According to r2SCAN+U, tetragonal lithium iron silicate [I-42m] has a theoretical smallest direct gap of 3.25 eV.
At the r2SCAN0 level, monoclinic TlB2F7 [C2] shows a theoretical smallest direct gap of 8.76 eV, a bandgap calculated with spin–orbit coupling (SOC) of 8.19 eV, a density ρ of 4.06 g/cm^3 and an energy above the convex hull of competing phases of 5 meV atom⁻¹.
At the DFT-r2SCAN level, monoclinic rubidium thallium chloride RbTl4Cl5 [P21] shows a theoretical smallest direct gap of 2.53 eV.
According to DFT-HSE06, Tl2AgSbSe4 [I-42m] has a theoretical smallest direct gap of 1.07 eV.
According to DFT-HSE06, hexagonal AcHBr2 [P63/mmc] has a theoretical smallest direct gap of 5.31 eV.
At the DFT-HSE06 level, triclinic lithium tungsten oxide LiWO2 [P-1] shows a theoretical smallest direct gap of 1.74 eV.
At the DFT-HSE06 level, rhombohedral thallium barium selenide Tl4Ba3Se5 [R-3m] shows a theoretical smallest direct gap of 2.20 eV.
According to DFT-HSE06, InGaS2 [Pmn21] has a theoretical smallest direct gap of 2.84 eV.
According to DFT-PBE, Na2GeO3 [Cmc21] has a theoretical smallest direct gap of 3.27 eV.
At the DFT-HSE06 level, monoclinic N2S3O2 [C2/c] shows a theoretical smallest direct gap of 2.38 eV.
At the DFT-HSE06 level, Y2MgGeO6 [R3] shows a theoretical smallest direct gap of 6.52 eV.
At the DFT-HSE06 level, cubic rubidium copper mercury fluoride RbCuHgF6 [F-43m] shows a theoretical smallest direct gap of 2.54 eV and a density ρ of 5.26 g/cm^3.